- iridium triarsenide (space group No. 204), antimony at the arsenic position, 1 in every 24 substituted: PBEsol substitution energy 0.44 eV
- CsCl-type CoSi (space group Pm-3m), Ti substituting for Co, 25% Ti: LDA density of states within about 0.4 eV of the Fermi level 0.708 states/eV per atom, spin polarisation near the Fermi level -17.47 %, net spin moment of the cell 1.149 μB, largest spin moment on one atom 0.408 μB
- Cu8P (space group I4/mmm), (100) surface, 15.1 Å film: r2SCAN+D3(BJ) surface energy 2.16 J/m²
- CoNi4Cu (space group P4/mmm): r2SCAN elastic constant C13 165.6 GPa, elastic constant C33 281.4 GPa, elastic constant C44 132.5 GPa, largest spin moment on one atom 1.967 μB, Poisson's ratio (Hill average) 0.313, longitudinal speed of sound in a polycrystal 5.955 km/s
- Pt4Cu3(100) (space group No. 139), d_slab = 5.4 Å: HSE06 density of states within about 0.2 eV of the Fermi level 0.532 states/eV per atom
- Ta3Ni4(100) (space group No. 139), d_slab = 4.7 Å: HSE06 (remark: doubtful: it includes the strain energy of another functional's geometry) surface energy 3.16 J/m²
- NaTlCdTe2 (space group No. 12), bismuth at the cadmium position, 1 in every 6 substituted: MS2 (remark: doubtful: it includes the strain energy of another functional's geometry) substitution energy 1.50 eV
- Pb6Se5 (space group No. 12): SOGGA density of states within about 0.4 eV of the Fermi level 0.223 states/eV per atom